Computed values

DFT-PBEsol gives IrMn3 (P63/mmc) a volume of 11.3 Å3/atom.
hybrid DFT (HSE06) predicts that a vanadium-on-molybdenum substitution in a sheet of molybdenum diselenide (25% V) has a calculated largest eigenvalue gap in the neighborhood of the Fermi level of 0.615 eV, a M_tot per cell of 0.989 μB and a maximum spin magnetic moment on a single atom of 1.142 μB.